First-principles data

At the r2SCAN+rVV10 level, SiMe3Cl adsorbed on fluorinated wurtzite ZnO(10-10), with 11.9 F per nm² (coverage 0.75 per nm², reacted: split into SiC3H9 (on F) and Cl (on Zn), 1 Si-Cl bond opened) (remark: not checked against measurements; the surface is metastable, as it has a lower form; other products may be lower) shows an energy of reactive adsorption from the gas phase, negative for exothermic adsorption of -1.53 eV.

At the r2SCAN+rVV10 level, Si(OEt)4 adsorbed on fluorinated monoclinic HfO2(001), with 7.6 bridging F per nm² (coverage 0.95 per nm², reacted: split into SiC6H15O3 (on Hf and O) and C2H5O (on Hf), 1 Si-O bond opened) (remark: not checked against measurements; one of several forms of this termination; the surface is metastable, as it has a lower form; other products may be lower) shows an energy of reactive adsorption from the gas phase, negative for exothermic adsorption of -2.56 eV.

At the rev-vdW-DF2//r2SCAN+rVV10 level, F2 on bare alpha-Al2O3(0001) (coverage 0.73 per nm², reacted: split into 2 × F (on Al), 1 F-F bond opened) (remark: not checked against measurements; the gap nearly closes, so it's sensitive to the cell and method) shows an energy of reactive adsorption from the gas phase, negative for exothermic adsorption of -5.16 eV.

At the vdW-DF2 level, TaCl5/Mo(110), clean surface (coverage 0.89 per nm², reacted: split into TaCl3 (on Mo) and 2 × Cl (on Mo), 2 Ta-Cl bonds opened) (remark: the same calculation in r2SCAN+rVV10 missed its lab check; other products may be lower) shows an energy of reactive adsorption from the gas phase, negative for exothermic adsorption of -3.43 eV.

According to rev-vdW-DF2, Co2(CO)8/Cu(111), clean surface (coverage 1.14 per nm², reacted: split into 2 × CoC4O4 (on Cu), 1 Co-Co bond opened) (remark: the same calculation in r2SCAN+rVV10 missed its lab check; other products may be lower) has an energy of reactive adsorption from the gas phase, negative for exothermic adsorption of -2.48 eV.

At the ωB97M-V//r2SCAN+rVV10 level, F2 on hydroxylated hexagonal La2O3(0001) at 10.0 OH nm⁻² (coverage 0.83 per nm², reacted: split into 2 × F (on La), 1 F-F bond opened) (remark: not checked against measurements; one of several forms of this termination; the surface is metastable, as it has a lower form) shows an energy of reactive adsorption from the gas phase, negative for exothermic adsorption of -5.91 eV.

According to ωB97M-V//r2SCAN+rVV10, GaMe3 adsorbed on amorphous SiO2 with 4.1 Si-CH3 per nm² (coverage 0.69 per nm², reacted: split into GaC2H6 (on O) and CH3 (on Si), 1 Ga-C bond opened) (remark: not checked against measurements; one small patch, and a learned potential made the glass; other products may be lower) has an energy of reactive adsorption from the gas phase, negative for exothermic adsorption of -1.38 eV.

According to ωB97M-V//r2SCAN+rVV10, AlMe2Cl adsorbed on GaAs(110), with one OH on each top Ga and one H on each top As (coverage 0.74 per nm², reacted: AlC2H8OCl (with H2O from the surface, on Ga)) (remark: not checked against measurements; counts from the monomer, though the vapour can be largely dimers; the surface is metastable, as it has a lower form; other products may be lower) has an energy of reactive adsorption from the gas phase, negative for exothermic adsorption of -2.03 eV.